Computed values

r²SCAN predicts that O₂₅PTa₉ (space group I-4) has a shear modulus of 89 GPa and a Young's modulus of 231 GPa.
HSE06, with r²SCAN's spin-orbit correction gives YAsTe (space group Pnma) a theoretical band gap in the cell of 0.53 eV.
r²SCAN predicts that Co₃OsPr₂Si₄ (space group P-4m2) (remark: 4f moments left out; the magnetic order is undecided) has a net moment of 0.00 μB/atom.
HSE06 predicts that HfMoSb4 (space group Cm) has a density of 9.30 g/cm³ and an energy above competing phases of -4 meV/atom.
HSE06 gives BiCsO₂ (space group C2/c) a theoretical band gap of 3.39 eV.
r²SCAN predicts that K₆MnS₄ (11-20) (space group P6₃mc) has a surface energy of 0.32 J/m2.
r²SCAN gives La₃Ni₄Si₄ (space group Immm) a bulk modulus of 109 GPa.
r²SCAN predicts that Fe2B7 (space group Pbam) has a shear modulus of 215 GPa and a Young's modulus of 508 GPa.
r²SCAN predicts that Au₂Y₅ (30-1) (space group C2/c) has a surface energy of 1.16 J/m2.
HSE06 gives Zn3MnSe4 (space group P-43m) a theoretical band gap of 2.47 eV.
r²SCAN gives Bi₂O₆S (space group C2/c) a density of 7.68 g/cm³, an energy above competing phases of -44 meV/atom and a cohesive energy of 4.21 eV/atom.
r²SCAN predicts that the (100) surface of Ba4FeNbO8 (space group Cmmm) has an ionization energy of 2.55 eV.